compound	symmetry	case	theory	result
HfPtGe	F-43m	on the lattice of TiPtGe	DFT (PBEsol)	mean distance to the nearest neighbour 2.561 Å; mean distance from the Hf site to its 4 nearest neighbours 2.561 Å
ordered Ta0.2Nb0.8N	P-6m2, no. 187	+2% uniaxial strain along [11-20], other dimensions held	r2SCAN meta-GGA	mean distance to the nearest neighbour 2.230 Å; shortest distance from Ta to its first shell of neighbours 2.226 Å; longest distance from Ta to its first shell of neighbours 2.243 Å
ordered Sn0.25Ge0.625Si0.125	R3m, no. 160	-3% biaxial strain in the (0001) plane, other dimensions held	DFT (PBEsol)	mean distance to the nearest neighbour 2.466 Å; shortest distance from Sn to its first shell of neighbours 2.547 Å; longest distance from Sn to its first shell of neighbours 2.697 Å
InAuTe2	-	isolated sheet	DFT (PBE)	mean distance to the nearest neighbour 2.775 Å; height between the outermost atoms 4.048 Å; lattice constant a 4.625 Å; mean distance from the Te site to its first shell of neighbours 2.801 Å
Zn2Hg2SeSTe2	P3m1, no. 156	+3% uniaxial strain along [0001], other dimensions held	DFT (PBEsol)	mean distance to the nearest neighbour 2.528 Å; shortest distance from Se to its first shell of neighbours 2.471 Å; longest distance from Se to its first shell of neighbours 2.684 Å
WRe7	Pmmm	+3% uniaxial strain along [100], other dimensions held	DFT (PBEsol)	mean distance to the nearest neighbour 2.733 Å; shortest distance from W to its first shell of neighbours 2.755 Å; longest distance from W to its first shell of neighbours 2.836 Å
B2 TlMg	Pm-3m, no. 221	+1.5% biaxial strain in the (001) plane, other dimensions held	DFT (PBEsol)	mean distance to the nearest neighbour 3.163 Å; shortest distance from Mg to its first shell of neighbours 3.163 Å; longest distance from Mg to its first shell of neighbours 3.163 Å
Nb4C3Si	P6_3/mmc, no. 194	+1.2% shear strain between [0001] and [1-100]	DFT (PBEsol)	mean distance to the nearest neighbour 2.243 Å; shortest distance from C to its first shell of neighbours 2.155 Å; longest distance from C to its first shell of neighbours 2.255 Å
hexagonal lanthanum(III) oxide	P-3m1, no. 164	+1.5% biaxial strain in the (10-10) plane, other dimensions held	DFT (PBEsol)	mean distance to the nearest neighbour 2.433 Å; shortest distance from La to its first shell of neighbours 2.364 Å; longest distance from La to its first shell of neighbours 2.743 Å
Pt3Ir	P4/mmm, no. 123	+2.4% shear strain between [100] and [001]	DFT (PBE)	mean distance to the nearest neighbour 2.744 Å; shortest distance from Pt to its first shell of neighbours 2.728 Å; longest distance from Pt to its first shell of neighbours 2.867 Å
Pt7Ge2Si2	P3m1, no. 156	on the lattice of Co7Ge2Si2	DFT-LDA	mean distance to the nearest neighbour 2.311 Å; mean distance from the Pt site to its first shell of neighbours 2.496 Å
CuGaO2 (copper gallium oxide)	P6_3/mmc, no. 194	on the lattice of CuAlO2	DFT (PBE)	mean distance to the nearest neighbour 1.858 Å; mean distance from the Ga site to its 6 nearest neighbours 1.956 Å
D022 Mn3Ga	I4/mmm	+3% uniaxial strain along [100], other dimensions held	DFT (PBEsol)	mean distance to the nearest neighbour 2.542 Å; shortest distance from Mn to its first shell of neighbours 2.537 Å; longest distance from Mn to its first shell of neighbours 2.675 Å
HfMoS4	P-6m2, no. 187	on the lattice of MoReS4	PBE+D3(BJ)	mean distance to the nearest neighbour 2.428 Å; mean distance from the Hf site to its 6 nearest neighbours 2.463 Å
AlIr	Pm-3m, no. 221	on the lattice of NiAl	DFT-LDA	mean distance to the nearest neighbour 2.457 Å; mean distance from the Ir site to its 8 nearest neighbours 2.457 Å
BaTiO3	Pm-3m	on the lattice of SrTiO3	DFT (PBEsol)	mean distance to the nearest neighbour 2.109 Å; mean distance from the Ba site to its 12 nearest neighbours 2.755 Å